DFT results

Sc4InN5 (space group R-3m), +1.6% biaxial strain in the (0001) plane by PET-MAD-S 1.6+D3(BJ) (machine-learned potential) => cell volume per atom 12 A^3/atom